Calculated properties

r2SCAN+rVV10 gives an O atom (bonded to Mo, and to Ta of the surface) of intact adsorbed MoO2Cl2 on amorphous Ta2O5 surface at a coverage of 4.7 OH per nm² (at a coverage of 0.79/nm²) (remark: one small patch, and a learned potential made the glass; the surface is metastable, as it has a lower form) a bond length O-Mo of 1.77 Å, a bond length O-Ta (to the surface) of 2.19 Å and a height above the adsorbate-free surface's top heavy atom of -1.2 Å.